Simulation summary

Calculations on the recoil ejection of Cl from the surface of H-terminated Si(100)-(2×1) (initially one H per dimer atom) with 3.4 H atoms per nm² replaced by Cl (T = 0 K, cell area A = 1.18 nm², E_recoil = 5.028 eV, outward and ⊥ surface, outermost Cl bound to 1 surface Si, single trajectory) with r²SCAN molecular dynamics yield a kinetic energy of the Cl along the normal (at 10.18 fs) of 4.07 eV, a kinetic energy of the Cl along the normal (at 22.56 fs) of 2.73 eV, a kinetic energy of the Cl along the normal (at 37.96 fs) of 1.64 eV, a kinetic energy of the Cl along the normal (at 55.56 fs) of 0.97 eV and a kinetic energy of the Cl along the normal (at 79.76 fs) of 0.61 eV.
Calculations on the recoil ejection of Cl from the surface of initially bare Cu(100), then modified (added Cl: 3.9 per nm²) (kick along the outward normal to the Cl atom, which has 4 Cl-Cu bonds to the surface and is outermost, 1.01 nm² cell at 0 K, one trajectory after a recoil of 3.758 eV) with r²SCAN molecular dynamics (remark: the fragment may still share charge with the slab where its flight was stopped) yield a kinetic energy of the Cl along the normal (at 13.26 fs) of 3.18 eV, a kinetic energy of the Cl along the normal (at 24.61 fs) of 2.46 eV, a kinetic energy of the Cl along the normal (at 40.57 fs) of 1.68 eV, a kinetic energy of the Cl along the normal (at 60.02 fs) of 1.12 eV and a kinetic energy of the Cl along the normal (at 79.22 fs) of 0.88 eV.
With r²SCAN molecular dynamics, we obtain for the recoil ejection of Cl from the surface of initially adsorbate-free TiN(100) slab with Cl added at an areal density of 2.8 nm⁻² (T = 0 K, cell area A = 0.71 nm², E_recoil = 4.378 eV, outward and ⊥ surface, outermost Cl bound to 1 surface Ti, single trajectory) (remark: the fragment may still share charge with the slab where its flight was stopped) a kinetic energy of the Cl along the normal (at 10.63 fs) of 3.69 eV, a kinetic energy of the Cl along the normal (at 23.5 fs) of 2.66 eV, a kinetic energy of the Cl along the normal (at 38.79 fs) of 1.88 eV, a kinetic energy of the Cl along the normal (at 55.63 fs) of 1.43 eV and a kinetic energy of the Cl along the normal (at 72.47 fs) of 1.22 eV.